Formula; Symmetry; Theory; Result
ReCl2Br2; Immm; r2SCAN+D3(BJ); "a-axis lattice constant 6.689 Å; b 7.989 Å; cell parameter along the c axis 9.317 Å"
monoclinic Lu₂NbVO₈; C2; PBEsol; "avg. distance from Nb to its 4 NNs 1.870 Å; avg. distance from V to its 4 NNs 1.735 Å"